DFT results

Q: What does r2SCAN+rVV10 give for the reaction Ge-H* + Si2Cl6 → Ge-Cl* + SiH(SiCl3)Cl2 (ligand's swap with surface hydrogen; SiCl3 = trichlorosilyl) on H-covered Ge(100)-(2×1) at 1 ML (one H per dimer atom) (A = 1.28 nm² per surface cell)?
A: The interatomic distance of the newly created Ge-Cl bond in the reaction product is 2.19 Å.